Computed values

Calculations on NbW₂Mo in F4̄3m, #216 with DFT (PBEsol) yield a min. optical phonon freq. at Γ (imag. as negative) of 182.3 cm-1.
Calculations on Sb₅Se₈ in F4̄3m, #216 with DFT (PBEsol) yield a min. optical phonon freq. at Γ (imag. as negative) of 35.82 cm-1.
Calculations on Ti₂PdN in P6₃/mmc, #194 with DFT (PBEsol) yield a min. optical phonon freq. at Γ (imag. as negative) of 60.56 cm-1.
With rVV10, we obtain for As₂OS₂ in P1, #1 a min. optical phonon freq. at Γ (imag. as negative) of 49.33 cm-1.
Calculations on Y₂Ni₂Cu₃ in C2/m, #12 with SevenNet-l3i5 (machine-learned potential) yield a min. optical phonon freq. at Γ (imag. as negative) of 57.18 cm-1.
Calculations on Au₃In₅Sb in Imm2, #44 with PET-OMAD-S (machine-learned potential) yield a min. optical phonon freq. at Γ (imag. as negative) of 35.22 cm-1.
With DFT-LDA, we obtain for Ca₂TeCl₂ in P3̄m1, #164 a min. optical phonon freq. at Γ (imag. as negative) of 114.4 cm-1.
With DFT (PBEsol), we obtain for TiRu₅Al₄ in P4/mmm, #123 a min. optical phonon freq. at Γ (imag. as negative) of 79.66 cm-1.
With SevenNet-l3i5 (machine-learned potential), we obtain for LaNb₂O₆ in C2/m, #12 a min. optical phonon freq. at Γ (imag. as negative) of 75.49 cm-1.
Calculations on IrGa₂ in P6̄2m, #189 with SevenNet-l3i5 (machine-learned potential) yield a min. optical phonon freq. at Γ (imag. as negative) of 34.42 cm-1.
With PET-OMat-S (machine-learned potential), we obtain for Sc₅As₄S in I4/m, #87 a min. optical phonon freq. at Γ (imag. as negative) of 108.1 cm-1.
Calculations on La3GeS2 in Immm with MACE-MPA-0 (machine-learned potential) yield a min. optical phonon freq. at Γ (imag. as negative) of 81.42 cm-1.
Calculations on LuTeH in P6̄m2, #187 with DFT (PBEsol) yield a min. optical phonon freq. at Γ (imag. as negative) of 146.4 cm-1.
Calculations on BiSbSeTe₂ in Cm, #8 with rVV10 yield a min. optical phonon freq. at Γ (imag. as negative) of 35.68 cm-1.
Calculations on ordered In₀.₈Al₀.₂As₀.₆Sb₀.₄ in Cm, #8 with PET-MAD-S 1.6 (machine-learned potential) yield a min. optical phonon freq. at Γ (imag. as negative) of 40.67 cm-1.
Calculations on NiCu₂Sn₄ in R3̄m, #166 with DFT (PBEsol) yield a min. optical phonon freq. at Γ (imag. as negative) of 67.50 cm-1.
Calculations on W2Cr in Cmcm with MACE-MPA-0 (machine-learned potential) yield a min. optical phonon freq. at Γ (imag. as negative) of 110.6 cm-1.
With PET-MAD-S 1.6 (machine-learned potential), we obtain for Ta₄Mo in R3̄m, #166 a min. optical phonon freq. at Γ (imag. as negative) of 112.2 cm-1.
Calculations on ScZrRuFe in F-43m with MACE-MPA-0 (machine-learned potential) yield a min. optical phonon freq. at Γ (imag. as negative) of 167.0 cm-1.
With EAM (force field), we obtain for TaW₂Mo in Fm3̄m, #225 a min. optical phonon freq. at Γ (imag. as negative) of 166.5 cm-1.
Calculations on Ti2NbIn in P4/mmm with DFT (PBEsol) yield a min. optical phonon freq. at Γ (imag. as negative) of 133.6 cm-1.
Calculations on RuCu₂Al₆ in P3̄m1, #164 with DFT (PBEsol) yield a min. optical phonon freq. at Γ (imag. as negative) of 90.22 cm-1.
Calculations on Sr₃In₄Ge₂ in C2/m, #12 with DFT (PBEsol) yield a min. optical phonon freq. at Γ (imag. as negative) of 49.41 cm-1.
Calculations on Mn₅Fe₂Ni₃ in P4/mmm, #123 with SevenNet-l3i5 (machine-learned potential) yield a min. optical phonon freq. at Γ (imag. as negative) of 80.51 cm-1.